Calculated properties

Calculations on an O atom (bonded to 3 Ga; 2.84 Å from the defect) at interstitial H (charge -1; as H on metal; nearest metals In at 1.9 Å, In at 1.9 Å, Ga at 2.8 Å, Ga at 2.8 Å and Zn at 3.2 Å) in InGaZnO4 in the amorphous state with HSE06 on r2SCAN geometries (remark: such values missed their lab check; a learned potential made the glass; usually not the lowest form at this charge; includes a lasting rearrangement of the glass) yield a ¹⁷O QCC (C_Q) of 6.54 MHz.